First-principles data

crystal	method	remark	log10 k_des(200 °C) in s⁻¹	log10 k_des(300 °C) in s⁻¹	log10 k_des(400 °C) in s⁻¹
cyclo[C(CHCH3)CHCHCHCH] adsorbed on Mo(110)	detailed balance with unit sticking on RPBE//rev-vdW-DF2	the same calculation in rev-vdW-DF2 missed its lab check on binding energies	-0.7	2.7	5.0
CH₂CO on Ni-terminated delta-Ni₂Si(100) (axes b < a < c)	detailed balance with unit sticking on optB88-vdW//rev-vdW-DF2	the same calculation in rev-vdW-DF2 missed its lab check on binding energies	3.8	6.1	7.7